Simulation summary

(MeO)2Si(CMe3)2 reacting at 200 °C
functional: our DFT code (PBE-D3)
saddle-point energy on oxide: 0.85 eV
ΔE_rxn on oxide: -0.34 eV
log₁₀ of the selectivity S for oxide: 3.79

GeH2(OMe)2, 200 °C
functional: B3LYP-D3(BJ)
saddle-point energy on oxide: 0.39 eV
ΔE_rxn on oxide: -0.18 eV

GeH2Me(NMe2), 100 °C
functional: our DFT code (PBE-D3)
saddle-point energy on oxide: -0.03 eV
ΔE_rxn on oxide: -0.41 eV
log₁₀ of the selectivity S for oxide: 8.33
log₁₀ of the exposure needed for conformal coating of the hole (Pa·s): 2.27

B(C(F)(C(F)(F)F)C(F)(F)F)2Cl, 100 °C
functional: PySCF (B3LYP, small basis)
saddle-point energy on oxide: 0.37 eV
ΔE_rxn on oxide: -0.61 eV